First-principles data

When a Cr-on-vanadium substitution in Co1 Fe1 Ge1 V1 (F4̄3m) (1 of 8 replaced) is calculated with DFT (PBE), the substitution energy is 0.67 eV.
We ran DFT (LDA) on a C-on-N substitution (site 1 of 8) in Ge2 N4 Si1 (Pm) (1 of 16 replaced) and found that its substitution energy is 3.64 eV.
We ran DFT (PBEsol) on La substituting for Sr in cubic SrTiO3 (Pm-3m) (1 in 8) (remark: doubtful) and found that its substitution energy is -1.11 eV.
When a Zn-on-Ga substitution (site 1 of 4) in Al1 As5 Ga4 (R3m) (1 of 12 replaced) is calculated with DFT (PBE) (remark: doubtful), the substitution energy is 0.74 eV.
When a Cd-on-Ga substitution in zinc-blende GaAs (F4̄3m) (1 of 16 replaced) is calculated with PET-OMat-S (machine-learned potential), the substitution energy is 0.78 eV.
When a Zn-on-Hg substitution (site 2 of 2) in Cd2 Hg1 S3 (P3m1) (1 of 6 replaced) is calculated with MACE-MPA-0 (machine-learned potential), the substitution energy is -1.27 eV.
We ran DFT (PBE) on O substituting for C (next to 6 Ta) in Ta2TiC3 (C2/m) (under -0.75% of biaxial strain in the (11-20) plane ({110} on the underlying cubic axes), 1 in 12) and found that its substitution energy is -1.91 eV.
We ran DFT (PBEsol) on a Zn-on-Al substitution in Al12 Nb1 (Im3̄) (1 of 24 replaced) and found that its substitution energy is 0.36 eV.